Calculated properties

gas-phase reaction between OsO4 and NH3 yielding the addition product OsO2(NH2O)(OH) | r2SCAN-D4//ωB97X-D3(BJ) (remark: not checked against measurements) | activation enthalpy at 298 K (from separated reactants, singlet path): 147.4 kJ/mol
vapor-phase conversion of PtCl2(CO)2 and Al(CH3)3 into Pt(CH3)Cl(CO)2 and Al(CH3)2Cl by exchange of ligands | ωB97M-V//ωB97X-D3(BJ) (remark: not checked against measurements) | activation enthalpy at 298 K (from separated reactants, singlet path): -4.5 kJ/mol